We ran rev-vdW-DF2 on WMoO6 (#11) and found that its shear modulus (Hill average) is 48.56 GPa, its Young's modulus (Hill average) is 114.8 GPa and its Poisson's ratio (Hill average) is 0.182.